Simulation summary

compound, space group, system, method, remark, result
A15 Zr3Sn, -, "neutral Sn_{Zr} defect, tin-rich, 32 atoms/cell", r2SCAN, -, defect formation energy -0.79 eV
hexagonal I1 Mo1 P1, "P6_3mc, no. 186", "2D sheet, 1-layer slab", LDA, -, DOS near E_F (about ±0.2 eV) 1.104 states/eV per atom
tetragonal Al3 Cu1 Ni1 Pt1, "I4/mmm, no. 139", "neutral Al_{Cu} defect, pure-element reservoirs, 24-atom supercell", MACE-MPA-0 (machine-learned potential), -, defect formation energy 0.80 eV
tetragonal Al2 Co1 Cu1, "P4/mmm, no. 123", -, PBEsol, -, DOS near E_F (about ±0.2 eV) 0.444 states/eV per atom; mean Fermi velocity ⟨v_F⟩ 4.796 10⁵ m/s; DOS spin polarization near E_F 2.75 %; maximum atom-resolved spin moment 0.349 μ_B
monoclinic Nb1 S2 Se2 W1, "Cm, no. 8", -, PBEsol, -, DOS near E_F (about ±0.2 eV) 0.489 states/eV per atom
In2Ga3As5, R3m, -, PBE, -, formation enthalpy -0.28 eV/atom
orthorhombic ordered Hf0.5Ti0.5Si2, "F222, no. 22", -, PBEsol, -, DOS near E_F (about ±0.2 eV) 0.339 states/eV per atom
rhombohedral Co6 Pd1 Pt1 Si8, "R3, no. 146", -, SevenNet-0 (machine-learned potential), -, Θ_D (elastic) 415.3 K
orthorhombic Mo2 S8 Ta1 W1, "Pmm2, no. 25", "neutral W_{S} defect (next to 1 Mo and 2 W), 24 atoms per supercell", r2SCAN+rVV10, -, DOS near E_F (about ±0.4 eV) 0.212 states/eV per atom
monoclinic ordered W0.5Mo0.5S1.75Se0.25, "Pm, no. 6", "neutral W_{Mo} defect (next to 5 S and 1 Se), 24 atoms per supercell", HSE03, -, computed largest energy gap near the Fermi level 1.172 eV; computed highest occupied to lowest unoccupied eigenvalue gap 1.172 eV
monoclinic Al1 B2 N3(010) surface, "Cm, no. 8", 5.3 Å thin film, LDA, -, computed smallest direct gap 2.598 eV
tetragonal ordered Sn0.5Si0.5O2, "P-42_1m, no. 113", -, PBE, -, lattice parameter along the a axis 4.525 angstrom; lattice parameter c 5.975 angstrom
trigonal C2 Si1 W1, "P3m1, no. 156", "N_{C} defect (next to 4 Si), (0001) biaxial strain ε_∥ = -0.5% (ordered-cell indexing), 1 of 16 sublattice sites", PBEsol, -, substitutional energy -1.67 eV
orthorhombic Al1 As1 In2 P2(100) surface, "Imm2, no. 44", 4.2 Å thin film, PBE, -, nearest-neighbor distance averaged over all atoms 2.412 angstrom; vertical distance between the film's topmost and bottommost nuclei 2.902 angstrom; shortest interatomic distance 2.344 angstrom
tetragonal Mg1 S2 Sn1(110) surface, "P4/mmm, no. 123", 11.2 Å thin film, PBE, -, conduction band minimum below the vacuum level 3.39 eV
monoclinic Ba1 Hf1 O6 Sn1 Sr1, "P2/m, no. 10", -, r2SCAN, doubtful, directionally averaged hole effective mass (harmonic mean) 1.176 mₑ